compound  symmetry  system  theory  result
monoclinic Na2HfBr6  C2/m, #12  -  HSE06  calculated smallest direct gap 4.203 eV; hole mass (harmonic mean over directions) 1.774 m_e
O3-NaCoO2  -  -2% equibiaxial strain in (0001)  LDA  energy relative to the unstrained cell 9.398 meV/atom; mean in-plane stress, positive in tension -8.656 GPa